Task: estimate the r2SCAN meta-GGA result for tetragonal Ba3Y2O5F2 (No. 139).
Answer: hydrostatic bulk modulus 92.0 GPa

Q: What does r2SCAN meta-GGA give for tetragonal Ba2PdGa3Ge4 (No. 115)?
A: The interband ε2 (3 eV) is 15 and the interband ε2 (5 eV) is 7.9.

Q: What does r2SCAN meta-GGA give for monoclinic HfPd8In2 (No. 12)?
A: The field gradient Vzz (Hf) is 1.21 ×10²¹ V/m², the field gradient's asymmetry (Hf) is 0.70, the quadrupole coupling size (Hf) is 98.9 MHz, the highest NQR line (Hf) is 20.1 MHz, the field gradient Vzz (In) is -4.69 ×10²¹ V/m² and the field gradient's asymmetry (In) is 0.31.

Task: estimate the r2SCAN+rVV10 result for tetragonal Pr9Sb5O5 (No. 85).
Answer: unscreened plasma energy of free electrons 2.08 eV, least unscreened plasma energy over polarisations 1.05 eV, lowest plasmon 13.20 eV, sunlight absorbed by an opaque piece 67 %, daylight through a 10 nm film 39 % and width of hyperbolic range 0.24 eV

Q: What does r2SCAN+rVV10 give for orthorhombic Na2PtBr5 (No. 63)?
A: The daylight through a 10 nm film is 87 %, the width of hyperbolic range is 2.00 eV and the mean interband ε2 from 800 to 2500 nm is 0.16.

Q: What does r2SCAN meta-GGA give for tetragonal Eu2Sc2Sn2O (No. 139)?
A: The mean Bader basin volume (Eu) is 22.6 Å³, the mean Bader basin volume (Sc) is 11.9 Å³, the mean Bader basin volume (Sn) is 43.1 Å³ and the mean Bader basin volume (O) is 13.9 Å³.

Task: estimate the r2SCAN meta-GGA result for orthorhombic AuSn5 (No. 65).
Answer: theoretical band gap 0.00 eV

Q: What does r2SCAN meta-GGA give for the 57Fe Mössbauer spectrum of KFeAlH6 (P312)?
A: The isomer shift against α-iron (Fe) is 0.07 mm/s, the quadrupole splitting (Fe) is 0.58 mm/s, the field gradient Vzz (Fe) is 3.49 ×10²¹ V/m² and the field gradient's asymmetry (Fe) is 0.00.

Task: estimate the r2SCAN meta-GGA result for orthorhombic La4Cu3Si (No. 25).
Answer: log moment slope with log volume 2.14 and hydrostatic bulk modulus 48.4 GPa

Q: What does r2SCAN meta-GGA give for monoclinic HgZnF5 (No. 15)?
A: The volume is 14.1 Å³ per atom.

Q: What does r2SCAN + spin-orbit coupling give for K3PaSi2O8 (P-3m1)?
A: The r2SCAN gap with the coupling is 2.66 eV.

Q: What does r2SCAN meta-GGA give for HfCoSi (Cmcm)?
A: The electrons per atom (filled shells, Hf 5d) is 3.2, the band centre from the Fermi level (filled shells, Hf 5d) is -2.57 eV, the electrons per atom (filled shells, Co 3d) is 7.9, the band centre from the Fermi level (filled shells, Co 3d) is -2.02 eV, the electrons per atom (filled shells, Si 3p) is 3.0 and the band centre from the Fermi level (filled shells, Si 3p) is -3.94 eV.